We ran optB88-vdW on In substituting for Zn in Cu2ZnGeTe4 in I-4 (1 in 4) (remark: doubtful: it includes the strain energy of another functional's geometry) and found that its substitution energy is 0.35 eV.